Within DFT (r2SCAN), Ca2Cu2Ga3 (space group C2/m) is found to have a nearest neighbours (Cu–Ga) of 2.46 Å and a nearest neighbours (Ca–Cu) of 2.94 Å.
Within DFT (r2SCAN), Gd2Sc2Si2C (space group I4/mmm) is found to have a resistivity times mean free path along worst axis of 187 ×10⁻¹⁶ Ω m².
Within r2SCAN+rVV10, Rb2FeTe2 (space group Ibam) is found to have an electron density of states mass of 10 m_e, an effective density of conduction states at 300 K of 8.2e+20 per cm³, a distance to the next conduction band of its spin of 0.00 eV, a hole density of states mass of 24 m_e, an effective density of valence states at 300 K of 2.9e+21 per cm³ and a distance to the next valence band of its spin of 0.00 eV.
SrCoGa6 (space group P4/mmm) was studied in DFT (r2SCAN), where its formation energy equals -0.32 eV/atom.
Sc3Ta3Ru10B4 (space group Amm2) was studied in DFT (r2SCAN), where its states at the Fermi level equals 0.61 per eV per atom.
AgPtPS2 (space group Cmc21) was studied in DFT (r2SCAN), where its energy above hull equals 10 meV/atom, its cohesive energy equals 4.01 eV/atom, its density equals 7.19 g/cm³ and its formation energy with spin-orbit coupling equals -0.438 eV/atom.
LaIr2Zn2 (space group P4/mmm) was studied in DFT (r2SCAN), where its interband ε2 (0.5 eV) equals 30, its interband ε2 (0.75 eV) equals 27, its interband ε2 (1 eV) equals 30, its interband ε2 (1.25 eV) equals 36, its interband ε2 (1.5 eV) equals 37 and its interband ε2 (2 eV) equals 23.
Within r2SCAN+rVV10, C16H10N4 (space group P-1) is found to have a formation energy of 0.00 eV/atom.
Within DFT (r2SCAN), YNi4Ge (space group Cmmm) is found to have a volume of 13.7 Å³/atom.
Within DFT (r2SCAN), CuGa (space group C2/m) is found to have a bulk modulus of 115 GPa.
Within DFT (r2SCAN), phosgenite-type Pb2(CO3)Br2 is found to have an electron mass (in the ab plane) of 0.54 m_e and an electron mass (along c) of 0.53 m_e.
YSc2CuAl3Ge2 (space group Amm2) was studied in DFT (r2SCAN), where its formation energy equals -0.69 eV/atom.